Simulation summary

A surface O atom (bonded to H and Hf, and to Zr of the adsorbate; donating an H bond to O; level with the adsorbate-free surface's top heavy atom) beside intact adsorbed Zr(NMe2)4 on amorphous HfO2 with 6.7 OH groups/nm² (θ = 0.84 nm⁻²) was studied in PBEsol ΔSCF on r2SCAN+rVV10 geometries (remark: its lab check passed, but had no case like this; one small patch, and a learned potential made the glass; at best metastable, as a reacted form is lower; a bond of the surface opens), where its E_B(O 1s) (adsorbate-free surface E_vac = 0, calibrated to one experimental line) equals 535.38 eV and its oxygen 1s core-electron binding energy shift (ΔCEBE) from the same level in the substrate equals 0.87 eV.
A surface O atom (bonded to Si, and to Mo of the adsorbate; 0.3 Å below the adsorbate-free surface's top heavy atom) beside the adsorbed product of the step O-MoCl2(OH)2* + H2O → O-MoCl(OH)3* + HCl (earlier: MoCl5 binds at O-H and loses Cl as HCl, then H2O replaces the grafted group's Cl with OH, releasing HCl (twice)) on (101) surface of α-cristobalite SiO2 with a single-silanol density of 4.9 nm⁻² (θ = 0.61 nm⁻²) was studied in HSE06 ΔSCF on r2SCAN+rVV10 geometries (remark: its lab check passed, but had no case like this; the product may have lower forms), where its E_B(O 1s) (adsorbate-free surface E_vac = 0, calibrated to one experimental line) equals 536.59 eV and its oxygen 1s core-electron binding energy shift (ΔCEBE) from the same level in the substrate equals -1.36 eV.
Within HSE06 ΔSCF on r2SCAN+rVV10 geometries, a surface O atom (bonded to Al, and to Ta of the adsorbate; level with the adsorbate-free surface's top heavy atom) beside intact adsorbed TaCl5 on amorphous Al2O3 with 7.2 OH per nm² (coverage 0.90 per nm²) (remark: its lab check passed, but had no case like this; one small patch, and a learned potential made the glass; the surface is metastable, as it has a lower form; a bond of the surface opens) is found to have an E_B(O 1s) (adsorbate-free surface E_vac = 0, calibrated to one experimental line) of 535.27 eV and an oxygen 1s core-electron binding energy shift (ΔCEBE) from the same level in the substrate of -0.72 eV.